DFT results

According to HSE, Si5 Te6 (C2/m) (in the Si5Se6 lattice) has a density of states within about 0.4 eV of the Fermi energy of 0.264 states/eV per atom.

At the OFR2 level, Al3 Hf1 Ni1 Pt2 Zr2 (Ima2) shows a density of states within about 0.4 eV of the Fermi energy of 0.421 states/eV per atom.

According to GGA-PBEsol, the Ti-Al-Cu compound TiAlCu3 (R3m) (ordered R3m structure with 57% unlike-atom pairs) has a density of states within about 0.4 eV of the Fermi energy of 0.697 states/eV per atom, a degree of spin polarisation around E_F of 7.95 % and a largest atomic spin magnetic moment of 0.157 μB.

According to GGA-PBEsol, molybdenum manganese arsenide (MoMnAs) (P-43m) has a density of states within about 0.4 eV of the Fermi energy of 0.470 states/eV per atom, a VRH shear modulus G of 74.93 GPa, a VRH Young's modulus of 199.3 GPa, a maximum zone-centre phonon frequency ω_max of the modelled cell of 334.6 cm^-1, a relative energy vs. F-43m ordering of 250.2 meV/atom and a ν_H of 0.330.

At the GGA-PBEsol level, the Mn-Fe-Al compound MnFe5Al6 (P4/mmm) shows a density of states within about 0.4 eV of the Fermi energy of 1.080 states/eV per atom, a degree of spin polarisation around E_F of -58.66 % and a largest atomic spin magnetic moment of 2.085 μB.

At the optB88-vdW level, the La-Rh-Zn-Ga compound La3Rh2ZnGa2 (Imm2) shows a density of states within about 0.4 eV of the Fermi energy of 0.766 states/eV per atom.

According to GGA-PBEsol, CoRh6Ni (I4/mmm) (on the lattice of CoRh6Pt) has a density of states within about 0.4 eV of the Fermi energy of 1.579 states/eV per atom, a degree of spin polarisation around E_F of -1.95 % and a largest atomic spin magnetic moment of 1.844 μB.

At the LDA level, barium tantalum sulfide (BaTa4S6) (P4/mmm) shows a density of states within about 0.4 eV of the Fermi energy of 0.321 states/eV per atom.

At the vdW-DF2 level, the Fe-Co-Rh compound Fe5CoRh2 (I4/mmm) shows a density of states within about 0.4 eV of the Fermi energy of 0.961 states/eV per atom, a degree of spin polarisation around E_F of -44.24 % and a largest atomic spin magnetic moment of 2.767 μB.

At the vdW-DF-cx level, MnIn12 (Im-3) (at 3 GPa) shows a density of states within about 0.4 eV of the Fermi energy of 0.505 states/eV per atom, a degree of spin polarisation around E_F of -18.69 % and a largest atomic spin magnetic moment of 3.490 μB.

According to revTPSS, Ge5 P8 Zr1 (I-4) has a density of states within about 0.4 eV of the Fermi energy of 0.260 states/eV per atom.

At the MS-PBEl level, Sc5Co4Sb (P4/mmm) (spins ferromagnetic) shows a density of states within about 0.4 eV of the Fermi energy of 0.478 states/eV per atom, a degree of spin polarisation around E_F of 7.98 % and a largest atomic spin magnetic moment of 0.942 μB.

At the r²SCAN level, the Zn-Ga-Al compound Zn6GaAl (Amm2) shows a density of states within about 0.4 eV of the Fermi energy of 0.272 states/eV per atom.

According to HSE, zirconium nickel silicide (Zr2Ni12Si7) (P-3) (-3.6% biaxial (11-20) strain at constant perpendicular cell length) has a density of states within about 0.4 eV of the Fermi energy of 0.313 states/eV per atom, an elastic strain energy of 46.95 meV/atom and a mean in-plane stress σ_∥ (positive = tensile) of -18.94 GPa.

According to HSE, S6 Se1 Te1 Zr4 (P3m1) has a density of states within about 0.4 eV of the Fermi energy of 0.181 states/eV per atom.

At the MS0 level, the Pd-Sn compound Pd8Sn3 (C2/m) shows a density of states within about 0.4 eV of the Fermi energy of 0.412 states/eV per atom.

At the BEEF-vdW level, the Co-Ni-Sn compound CoNi2Sn8 (P-1) shows a density of states within about 0.4 eV of the Fermi energy of 0.539 states/eV per atom.

According to HSE, niobium tungsten rhenium sulfide (Nb2WReS8) (Pmm2) (ordered Pmm2 structure with 57% unlike-atom pairs) has a density of states within about 0.4 eV of the Fermi energy of 0.204 states/eV per atom.

At the AM05 level, P4 Se3 Te1 Y8 (Imm2) (under an applied pressure of 1 GPa) shows a density of states within about 0.4 eV of the Fermi energy of 0.361 states/eV per atom.

At the r²SCAN level, La1 Mn2 N1 Si2 (Cmmm) (under uniaxial strain of -1% in the [100] direction) shows a density of states within about 0.4 eV of the Fermi energy of 0.461 states/eV per atom and a largest atomic spin magnetic moment of 2.636 μB.

According to N12, the Ag-Cu-In compound Ag12CuIn3 (P4/mmm) has a density of states within about 0.4 eV of the Fermi energy of 0.304 states/eV per atom.

At the r²SCAN-L level, Hf4 S1 Te1 (P-6m2) (ordered P-6m2 structure with 50% unlike-atom pairs) shows a density of states within about 0.4 eV of the Fermi energy of 0.443 states/eV per atom.

At the GGA-PBEsol level, MnH2 (I4/mmm) (at 10 GPa) (remark: not the ground state) shows a density of states within about 0.4 eV of the Fermi energy of 0.830 states/eV per atom and a largest atomic spin magnetic moment of 0.000 μB.

According to GGA-PBEsol, Ag1 B2 Ba2 O6 (C2/m) has a density of states within about 0.4 eV of the Fermi energy of 0.114 states/eV per atom.

According to r²SCAN, the Au-In-Sn compound Au2InSn (Pm) (ordered Pm structure with 0% unlike-atom pairs) has a density of states within about 0.4 eV of the Fermi energy of 0.374 states/eV per atom.

According to OFR2, the Cr-Ru-Ni compound CrRu2Ni9 (P4/mmm) has a density of states within about 0.4 eV of the Fermi energy of 1.359 states/eV per atom, a degree of spin polarisation around E_F of -9.51 % and a largest atomic spin magnetic moment of 2.686 μB.

According to LDA, VW3S4Se4 (Imm2) has a density of states within about 0.4 eV of the Fermi energy of 0.290 states/eV per atom.

At the r²SCAN level, the Mo-W-Ir-Ni compound MoW5Ir4Ni2 (Cm) shows a density of states within about 0.4 eV of the Fermi energy of 0.714 states/eV per atom.

According to vdW-DF3-opt1, Zr7W6O30 (P3) (on the lattice of Ti7W6O30) has a density of states within about 0.4 eV of the Fermi energy of 0.268 states/eV per atom.

At the SCAN level, PbTa5Ge6 (Cmmm) shows a density of states within about 0.4 eV of the Fermi energy of 0.532 states/eV per atom.

According to GGA-PBEsol, the Hf-Zr-Zn compound HfZr3Zn8 (P3m1) has a density of states within about 0.4 eV of the Fermi energy of 0.944 states/eV per atom.

At the r²SCAN level, Ge1 Ni4 Si3 Zr3 (Imm2) ((001) in-plane biaxial strain of -3%) shows a density of states within about 0.4 eV of the Fermi energy of 0.364 states/eV per atom, an elastic strain energy of 31.00 meV/atom and a mean in-plane stress σ_∥ (positive = tensile) of -12.13 GPa.